compound & space group & functional & density of states within about 0.2 eV of the Fermi energy [states/eV per atom] \\
\hline
TaAl$_5$ & P4/mmm & WC & 0.577 \\
WTaGe$_2$Si$_2$ & Cm & HSE12s+SOC & 0.204 \\
Sc$_2$Co$_3$Ga & R-3m & TASK & 1.123 \\
CdBiP & I2$_1$2$_1$2$_1$ & LAK & 0.015 \\